Computed values

We ran DFT (PBEsol) on Li₂MgCdAs₂ [P4̄m2] (remark: without LO-TO splitting) and found that its maximum zone-center phonon frequency (no LO-TO splitting) is 366 cm-1.